{"compound": "amorphous indium gallium zinc oxide with an atomic ratio of In:Ga:Zn = 1:1:2", "system": "O atom (bonded to 2 Ga and 2 Zn at 1.94 to 2.09 Å), defect-free, quenched sample 6", "method": "LAK on r2SCAN geometries", "remark": "such values missed their lab check; a learned potential made the glass", "nuclear quadrupole coupling constant C_Q of ¹⁷O [MHz]": -1.54}
{"compound": "amorphous In-Zn oxide (In:Zn = 1:1)", "system": "In atom (neighbours O at 2.08, 2.09, 2.11, 2.13 and 2.16 Å; nearest metal Zn at 3.12 Å; 2.65 Å from the defect) at interstitial H (charge +1; as a hydroxyl; nearest metals Zn at 2.4 Å, In at 2.5 Å, Zn at 2.6 Å, In at 2.7 Å and Zn at 2.7 Å)", "method": "LAK on r2SCAN geometries", "remark": "such values missed their lab check, which had only other elements; a learned potential made the glass; includes a lasting rearrangement of the glass", "C_Q(¹¹⁵In) [MHz]": 207, "electric-field-gradient (EFG) asymmetry η": 0.71}
{"compound": "amorphous In-Ga-Zn oxide (In:Ga:Zn = 5:1:3)", "system": "Zn atom (bonded to 4 O; 3.92 Å from the defect) at an O vacancy (charge 0; the missing O was bonded to 3 In and 1 Zn; nearest metals Zn at 1.6 Å, In at 2.0 Å, In at 2.2 Å, In at 2.4 Å and In at 3.6 Å)", "method": "r²SCAN", "remark": "not checked against measurements; a learned potential made the glass; it may ionize in a larger cell; with the core hole its sign may differ", "initial-state Zn 1s core-level binding energy shift relative to the Zn average in the defect-free film [eV]": 0.26, "initial-state contribution to the Zn 1s binding energy shift, referenced to the same atom with no defect present [eV]": 0.16}
{"compound": "α-cristobalite SiO2(101) with 4.9 single silanols per nm²", "system": "etch step (*O)3Si(OCH3) + HCl(g) → (*O)3SiCl + CH3OH(g) (HCl replacing OCH3), 1.63 nm² cell", "method": "r2SCAN+rVV10", "remark": "this method missed its lab check on barriers", "activation energy from the adsorbed state [eV]": 1.21, "transition-state energy relative to the separated reactants [eV]": 0.71, "Ea,rev (from adsorbed products) [eV]": 0.79}
{"compound": "Ga2Se3 (monolayer, structure type α-In2Se3)", "system": "at +2% biaxial strain, relaxed from a polar start, fourfold metal below and sixfold above", "method": "PBEsol with spin-orbit coupling", "remark": "not checked against measurements", "valence band maximum at 0.33 of the way from Γ to M relative to the upper vacuum level [eV]": -6.149, "vacuum-aligned CBM at the Gamma point (top-side vacuum reference) [eV]": -5.277}
{"compound": "a-Ru45Ta30C25", "system": "melt-quenched", "method": "r2SCAN on PBEsol geometries", "remark": "a learned potential made the glass", "approximate Ru contribution to the projected density of states at the Fermi level [%]": 69, "approximate Ta contribution to the projected density of states at the Fermi level [%]": 27, "approximate C contribution to the projected density of states at the Fermi level [%]": 4}
{"compound": "hydrogenated amorphous silicon carbonitride (a-SiCN:H, 39 at.% H, Si36N22C28H54 cell)", "system": "reaction Si-CH3 + HBr → Si-Br + CH4 of one molecule with one Si-CH3 bond, at one 1.87 Å bond picked for a low transition state, with the attacked Si bonded to 1 N and 3 C, and the leaving C to 3 H and 1 Si at angles of 111°, 111° and 112° to the bond", "method": "transition-state theory on r2SCAN+rVV10", "remark": "not checked against measurements; the glass is a bond-switching model; the highest of 2 saddles; a higher saddle may lie on the way; no tunnelling or back reaction", "log10 of the pre-exponential factor in s⁻¹ at 25 °C, including the zero-point contribution": 13.1, "log10 rate coefficient (s⁻¹, molecule already at the bond, 400 °C)": 7.4, "log10 of the rate in s⁻¹, normalized per bond, at the equilibrium gas loading for 1 bar and 400 °C": 2.2, "log10 of the pre-exponential factor in s⁻¹ at 400 °C, including the zero-point contribution": 12.5, "log10 rate coefficient (s⁻¹, molecule already at the bond, 900 °C)": 9.4, "log10 of the rate in s⁻¹, normalized per bond, at the equilibrium gas loading for 1 bar and 900 °C": 3.8}
{"compound": "β-ZrF4(100)", "system": "reaction Zr* + 4 F* + 3 HBr(g) → Zr vacancy + ZrFBr3(g) + 3 HF(g) at a top Zr atom (originally bonded to 6 F), 1.54 nm² cell", "method": "RPBE//r2SCAN+rVV10", "remark": "r2SCAN+rVV10 missed its lab check on which materials etch", "overall reaction energy per removed atom [eV]": 1.35}
{"compound": "SiI4 adsorbed on Ni-terminated δ-Ni2Si(100) (axes b < a < c)", "method": "r2SCAN+rVV10//rev-vdW-DF2", "remark": "the same calculation in rev-vdW-DF2 missed its lab check; some starts fell apart, so it may be short-lived", "adsorption energy, with more negative values meaning stronger binding [eV]": -2.15, "formation energy relative to HI(g), SiH4(g) and H2(g) [eV]": -4.91}
{"compound": "the reaction SiI2OCH(CH3)2* → CH3CH(CH3)O* + SiI2* on Si-terminated C49-TiSi2(021) (axes a < c < b)", "method": "rev-vdW-DF2", "remark": "not checked against measurements; an adsorbate has partly split", "reaction energy relative to isolated adsorbed species, without coadsorbate interactions [eV]": -0.62}
{"compound": "D022 VAl3", "space_group": "I4/mmm", "method": "RPBE//rev-vdW-DF2", "harmonic formation enthalpy at 298 K [eV/atom]": -0.279}
{"compound": "freestanding (110)-oriented Hf0.5Zr0.5O2 thin film 8 cation layers thick, cut from the ferroelectric orthorhombic Pca2_1 phase", "system": "polar axis c, Hf and Zr in alternate planes, with 3 HF taken up on each face per 37 Å² cell", "method": "one-shot HSE06 on r2SCAN+rVV10 orbitals and geometries", "remark": "not checked against measurements; sensitive to the arrangement of H", "ionisation potential shift relative to the clean slab (measured from the bulk valence band maximum, averaged over the two faces) [eV]": 1.75}